First-principles data

Formula	Symmetry	Case	Functional	d(C–Re) at the defect [Å]
molybdenite (moly disulfide)	P63/mmc, #194	rhenium–carbon defect pair (Re_{Mo}–C_{S}), 2H polytype, lattice fixed to experiment, defect charge +1, point group Cs	HSE06 hybrid DFT	2.000